Calculated properties

We ran r2SCAN on a Zn atom (bonded to 5 O at 1.96 to 2.22 Å) in low-density a-InGaZnO4 (ρ = 5.24 g/cm³) (quenched sample no. 3, free of defects) (remark: such values missed their lab check; a learned potential made the glass) and found that its nuclear quadrupole coupling constant C_Q of ⁶⁷Zn is 23.7 MHz and its quadrupole asymmetry parameter η is 0.56.